[DFT-PBEsol] intergranular diffusion of C along the Σ5 (210)[001] symmetrical tilt boundary in fcc Au (remark: the same calculation in r2SCAN missed its lab check): segregation energy referenced to the solute's lowest-energy site in bulk Au (negative values favor segregation) = -0.84 eV